* cesium silver thallium phosphide Cs2Ag3TlP2 (R-3m, #166): r2SCAN+rVV10 ρ 6.04 g/cm³, cohesive energy 2.73 eV atom⁻¹
* K2AlF5 (P4/mmm): r2SCAN+rVV10 ρ 2.65 g/cm³, cohesive energy 4.81 eV atom⁻¹; vs measured: K2AlF5 (K2AlF5-2, orthorhombic Pbcn): density = 2.959 g/cm³ (single crystal, 293 K, X-ray density, single-crystal X-ray diffraction)